Simulation summary

Task: estimate the HSE06 on r2SCAN geometries result for an O atom (bonded to 1 Ga and 2 Zn at 1.79 to 1.99 Å) in low-density amorphous structure of InGaZnO$_{4}$ at 5.53 grams per cubic centimetre (defect-free, melt-quenched sample 3) (remark: such values missed their lab check; a learned potential made the glass).
Answer: C_Q(¹⁷O) 5.08 MHz